Simulation summary

crystal	system	theory	remark	result
amorphous SiO$_{2}$ with a surface OH concentration of 4.1 × 10¹⁴ cm⁻²	etch step (*O)2SiF2 + FNO(g) → (*O)SiF3 + *ONO (FNO breaking the Si-O back bond; once the site has reacted with 1 HF), at the silicon atom that originally has 1.57 and 1.58 Å Si-F bonds and 1.60 and 1.61 Å Si-O bonds, losing the 1.61 Å bond, 1.45 nm² per cell	HSE06-D3(BJ)//r2SCAN+rVV10	not checked against measurements; one patch of a glass that a learned potential made; one site of one small amorphous model; the surface is metastable, as it has a lower form	ΔE$_{ads}$ prior to reaction (< 0 when bound) -0.43 eV; E$_{rxn}$ (product minus isolated reactants) -0.37 eV; net energy change from non-interacting reactants to product at the preferred site among those tested -0.53 eV
Si(100)-(2×1) passivated with one Br per dimer atom (two per dimer)	etch step (*Si)2(*SiBr)SiBr + Br2(g) → (*Si)(*SiBr)SiBr2 + *SiBr (Br2 breaking the Si-Si back bond), simulation cell with a 1.18 nm² cross-section parallel to the surface	HSE06-D3(BJ)//r2SCAN+rVV10 with a ωB97M-V cluster correction	not checked against measurements	ΔE$_{ads}$ before reaction (negative if bound) -0.26 eV; energy change from the separated reactants to the product -0.29 eV
otherwise hydrogen-covered silicon (001)-(2×1) surface	reaction Si2H6(g) → Si2H5* + H* (dissociative adsorption; Si2H5 goes to the Ge atom and H to the Si atom) at the two atoms of one dimer (bare Si and bare Ge), cell cross-section 2.36 nm² parallel to the surface	HSE06-D3(BJ)//r2SCAN+rVV10	not checked against measurements	adsorption energy of the reactant before it reacts (negative values mean binding) -0.67 eV; energy change on going from the separated reactants to the product -2.45 eV
β-Si$_{3}$N$_{4}$(0001) surface with 6.0 NH$_{2}$ groups and 6.0 NH groups per nm²	etch step (*N)2(*NH)SnF + H2O(g) → (*N)2SnF(OH)···*NH2 (H2O adding across the Sn-N back bond (to *NH); Sn in place of the reacting Si atom), computational cell spanning 1.50 nm² in the surface plane	RPBE//r2SCAN+rVV10	not checked against measurements	ΔE$_{ads}$ prior to reaction (< 0 when bound) 0.22 eV; E$_{rxn}$ (product minus isolated reactants) -0.18 eV